Simulation summary

Sc2S3 [C2/m], (131) surface plane, outermost layer Sc2S3, subsurface Sc2S3, from the bulk band edges | r2SCAN | EA 4.44 eV
TiSn7O16 [Immm], niobium at the titanium position | r²SCAN with HSE06 band edges (remark: further charges may be stable) | N_unpaired (q = +1) 0.00 | N_unpaired (q = 0) 1
CsSb(PO4)2 [P-3], (0001) surface plane, outermost layer half a layer of Cs, subsurface O | r2SCAN | direction-averaged surface stress (tensile positive) -0.1 N/m
RbGe3As3 [Pnma], C on As's site, site 4c at 0.04 0.25 0.87, in the growth that favours it most | r²SCAN+rVV10 with HSE06 band edges | formation energy (charge 0, Fermi level at VBM) 2.96 eV | formation energy (charge -1, Fermi level at VBM) 3.02 eV
Mg2GeO4 [Pnma], Mg vacancy, site 4a at 0 0 0 | r²SCAN with HSE06 band edges | PL FWHM (300 K, electron capture, initial charge -1) 0.72 eV
Ga2TeS2 [Cc], gallium vacancy, Wyck. 4a, frac. coords. 0 0.07 0 | r²SCAN+rVV10 with HSE06 band edges (remark: further charges may be stable) | N_unpaired (q = +1) 0.00 | N_unpaired (q = 0) 1 | N_unpaired (q = -1) 0.00 | N_unpaired (q = -2) 1 | N_unpaired (q = -3) 0.00
niningerite (MgS), phosphorus at the sulfur position | r²SCAN with HSE06 band edges | ZPL position for electron capture by a center of charge 0 2.44 eV | reorganisation energy λ for electron capture by a centre of charge 0 0.66 eV | average phonon energy for electron capture in charge state 0 40 meV | Huang–Rhys factor (lower bound) for electron capture in the 0 charge state 16.3 | classical electron capture barrier ΔE_b (initial charge 0) 1.21 eV | emission maximum assuming radiative electron capture by a center of charge 0 1.78 eV
AsS2 [P21], fluorine at the sulfur position, Wyck. 2a, frac. coords. 0.32 0.51 0.44 | DD-RSH-CAM (remark: further charges may be stable) | (+/-) transition level above the valence band 1.47 eV | (+/-) transition level below the conduction band 0.81 eV
c-BN, carbon at the boron position | HSE06 | metastable (+/0) donor level above the valence band 5.28 eV | metastable donor ionization energy (+/0) 0.52 eV | metastable acceptor ionization energy (0/-) 5.02 eV | metastable (0/-) acceptor level below the conduction band 0.77 eV
c-In2O3, carbon at the oxygen position neighboring titanium at the indium position | r2SCAN | metastable (4+/3+) transition level above the valence band 1.25 eV | metastable (3+/2+) triple donor level above the valence band 0.98 eV
calciborite (CaB2O4), (100) surface plane, outermost layer CaO (out of CaO3), subsurface B, 2 O (out of CaO3), B2O2 and CaO3, from the bulk band edges | HSE06 (remark: The electron affinity lies outside the usual range, so it may be wrong) | EA -3.63 eV
Sr2NbO3N [Cmcm], (100) surface, ending in O over Sr, from the bulk band edges | r2SCAN | EA 2.02 eV
C12H16CaK2N12O16 [C2/m], barium at the potassium position, in equilibrium with the host's decomposition products | r²SCAN+rVV10 with HSE06 band edges (remark: further charges may be stable) | formation energy (charge +1, Fermi level at VBM) -2.85 eV | formation energy (charge 0, Fermi level at VBM) 1.88 eV
β-Si3N4 [P63/m], germanium at the silicon position neighboring titanium at the silicon position | r2SCAN | complex binding energy (Ge_{Si}[0] + Ti_{Si}[0] → (Ge_{Si}-Ti_{Si})[0], energy cost of separating the pair) -0.03 eV | complex binding energy (Ge_{Si}[0] + Ti_{Si}[-] → (Ge_{Si}-Ti_{Si})[-], energy cost of separating the pair) -0.03 eV
CuAu-ordered GaAlN2, (100) surface plane, outermost layer AlN, subsurface GaN, from the bulk band edges | HSE06 | EA 2.43 eV
BaCuSeF [P4/nmm], Ni on Cu's site | r²SCAN with HSE06 band edges | N_unpaired (q = +1) 2 | N_unpaired (q = 0) 1 | N_unpaired (q = -1) 0.00
C32H28F6N8O4Zn [P-1], hydrogen vacancy, chemical potentials from equilibrium with the compound's decomposition products, position 2i, (x, y, z) = (0.15, 0.69, 0.35) | r²SCAN+rVV10 with HSE06 band edges (remark: further charges may be stable) | defect formation energy at mid-gap 2.05 eV
wurtzite-stannite Cu2HgSiSe4, aluminum at the silicon position | r²SCAN with HSE06 band edges | acceptor ionization energy (0/-) 0.04 eV | (0/-) acceptor level below the conduction band 1.01 eV
InP, germanium hopping between interstitial positions, 2+ charge state | RPA+ on r²SCAN's orbitals | energy barrier for migration in three dimensions 1.26 eV
HfMn2 [P63/mmc], (0001) surface plane, outermost layer half a layer of Mn, subsurface Hf | r2SCAN | surface energy per unit area 2.66 J m-2
KCaF3 [Pnma], fluorine vacancy, 4c (0.47, 0.25, 0.58) | r²SCAN with HSE06 band edges | photoluminescence linewidth at 300 K for recombination of a valence-band hole with the defect in charge state 0 0.75 eV
BaGd2PdO5 [P4/mbm], (100) surface plane, outermost layer Gd, subsurface 2 O | r2SCAN | surface energy per unit area 1.57 J m-2
LaPdSbO6 [P312], antisite palladium on the lanthanum sublattice, in equilibrium with the host's decomposition products | r²SCAN with HSE06 band edges | defect formation energy at mid-gap 2.56 eV
TaTe2 [C2/m], (001) surface, ending in 2 Te over Ta | r²SCAN+rVV10 | work function Φ 4.66 eV